First-principles data

compound & space group & theory & result \\
\hline
In3B3AlAs7 & R3m & MACE-MPA-0 (machine-learned potential) & E_form 0.16 eV atom⁻¹ \\
tetragonal barium magnesium germanide (BaMg₄Ge₃) & P4/mmm & PET-OMAD-S (machine-learned potential) & second-order elastic constant C44 37.82 GPa; Poisson's ratio from the Hill-averaged bulk and shear moduli 0.202; polycrystalline P-wave velocity 4.758 km/s; isotropic aggregate VS 2.906 km/s; Debye characteristic temperature from elastic data 335.5 K \\
cubic PtFe₂ intermetallic & Fm-3m & HSE12s & net magnetic moment μ 2.66 μB/atom \\
cubic lanthanum aluminum sulfide (La₃AlS) & Pm-3m & optB88-vdW & density of electronic states g(E) within roughly 0.2 eV on either side of the Fermi level 0.676 states/eV per atom; Hill-averaged shear modulus GH 25.11 GPa; E_Hill 65.19 GPa; second-order elastic constant C11 135.2 GPa; second-order elastic constant C12 13.12 GPa; second-order elastic constant C44 12.48 GPa \\
hexagonal zirconium tungsten nitride (Zr₂W₃N₅) & P-6m2 & r2SCAN meta-GGA & ρ(300 K) 54.8 micro-ohm cm \\
rhombohedral Zn₂CaSO₆ & R-3 & r2SCAN+D3(BJ) & total (electronic + ionic) dielectric constant 11.4 \\
orthorhombic ordered AlP₀.₈As₀.₂ & Imm2 & PET-MAD-S 1.6 (machine-learned potential) & Debye characteristic temperature from elastic data 500.6 K \\
tetragonal platinum aluminum germanide (Pt₅AlGe) & P4/mmm & PET-OMat-S (machine-learned potential) & E_form -0.56 eV atom⁻¹ \\